Computed values

compound, case, functional, calculated density [g/cm3], effective frequency of the polar lattice vibrations [cm^-1]
"Lu/Ta co-substituted Pca2₁ ZrO2 (Lu on 6.25% of cation sites, Ta on 6.25% of cation sites)", "σ = 0, single SQS configuration, Zr28Lu2Ta2O64", r²SCAN+rVV10, 6.572, 304